Simulation summary

With PBE, we obtain for SrCa$_3$Cu in Cmcm, no. 63 a V/N of 37.2 Å³ per atom.
Calculations on Na$_3$Ru$_4$Ge$_4$ in I-43m, no. 217 with r2SCAN yield a V/N of 19.3 Å³ per atom.
Calculations on KFeO(TeO$_3$) in P3, no. 143 with r2SCAN+rVV10 yield a V/N of 14.8 Å³ per atom.
Calculations on KCu3O2 in P-3m1 with r2SCAN+rVV10 yield a magnetic moment per atom of 0.00 μB/atom.
Calculations on RbEuAu3 in Imm2 with r2SCAN yield a magnetic moment per atom of 1.45 μB/atom.
With HSE06, we obtain for RbTl$_3$Te$_4$ in C2, no. 5 a computed direct gap E$_g$^dir of 0.46 eV.
Calculations on LiPdBe in P4/nmm with r2SCAN yield a formation energy per atom of -0.37 eV/atom.
Calculations on Co$_3$NiB$_4$ in Pm, no. 6 with r2SCAN yield a theoretical density of 7.56 g/cc, a formation energy ΔE$_{cp}$ relative to the most competing phases of 1 meV atom⁻¹, a cohesive energy (E$_{coh}$) of 5.73 eV/atom and a DOS at E$_F$ of 0.37 per eV per atom.
Calculations on iron(II,III) oxide (Fe$_3$O$_4$) in Imma, no. 74 with r2SCAN+U yield a maximum local moment m$_{max}$ of 3.98 Bohr magnetons. Experiment gives Fe3O4 (Fd-3m) an ordered moment of 3.82 μB (for Fe, A site, polarized neutron diffraction).
With r2SCAN, we obtain for NaAg$_4$GaO$_4$ in C222$_1$, no. 20 (species: O2) a reaction energy for O$_2$ evolution of 0.66 eV per molecule and a first-stage gravimetric O$_2$ release capacity of 1.8 %.
Calculations on NiCuAl2 in Fm-3m with r2SCAN yield a magnetic moment per atom of 0.00 μB/atom.
With PBEsol, we obtain for LuHf2N2 in R-3m a formation energy per atom of -1.57 eV/atom.